DFT results

Q: What does LAK on r2SCAN geometries give for a Zn atom (bonded to 4 O; 3.11 Å from the defect) at an O vacancy (charge +2; the missing O was bonded to 1 Ga and 2 Zn; nearest metals Zn at 2.2 Å, Ga at 2.3 Å, Zn at 2.5 Å, Zn at 3.1 Å and Ga at 3.7 Å) in reduced-density amorphous InGaZnO4 (ρ = 5.53 g cm⁻³) (remark: such values missed their lab check; a learned potential made the glass)?
A: The ⁶⁷Zn NQCC (C_Q) is 26.1 MHz.

Task: estimate the LAK on r2SCAN geometries result for a Zn atom (bonded to 3 O and 1 H; to 4 O without the defect; 1.56 Å from the defect) at an O vacancy holding one H (charge -1; as H on metal; the missing O was bonded to 2 Ga and 1 Zn; nearest metals Zn at 1.6 Å, Ga at 1.8 Å, Zn at 3.0 Å, Ga at 3.2 Å and Zn at 3.3 Å) in amorphous Ga-Zn oxide (Ga:Zn = 1:2) (remark: such values missed their lab check; a learned potential made the glass; metals trap two of the electrons, and in HSE06 such forms are almost never as stable as charge +1).
Answer: ⁶⁷Zn NQCC (C_Q) -18.5 MHz

Task: estimate the HSE06 on r2SCAN geometries result for a Zn atom (bonded to 4 O; 2.68 Å from the defect) at interstitial H (charge +1; as a hydroxyl; nearest metals Zn at 2.3 Å, In at 2.5 Å, Zn at 2.7 Å, Zn at 2.7 Å and Zn at 2.8 Å) in amorphous In-Zn oxide (In:Zn = 1:3) (remark: such values missed their lab check; a learned potential made the glass; includes a lasting rearrangement of the glass).
Answer: ⁶⁷Zn NQCC (C_Q) 45.9 MHz

Task: estimate the r²SCAN result for a Zn atom (bonded to 4 O; 3.66 Å from the defect) at an O vacancy (charge 0; the missing O was bonded to 3 In and 1 Ga; nearest metals In at 2.0 Å, In at 2.1 Å, In at 2.3 Å, Ga at 2.6 Å and In at 3.5 Å) in amorphous In-Ga-Zn-O (In:Ga:Zn = 5:1:3) (remark: such values missed their lab check; a learned potential made the glass; it may ionize in a larger cell).
Answer: ⁶⁷Zn NQCC (C_Q) -21.9 MHz and η_Q 0.67

Q: What does HSE06 on r2SCAN geometries give for a Zn atom (bonded to 3 O; to 4 O without the defect; 2.38 Å from the defect) at an O vacancy holding one H (charge +1; as H on metal; the missing O was bonded to 1 Ga and 3 Zn; nearest metals Ga at 1.7 Å, Zn at 2.1 Å, Zn at 2.4 Å, Zn at 2.8 Å and Zn at 3.3 Å) in amorphous In-Ga-Zn oxide (In:Ga:Zn = 1:3:6) (remark: such values missed their lab check; a learned potential made the glass)?
A: The ⁶⁷Zn NQCC (C_Q) is 56.8 MHz.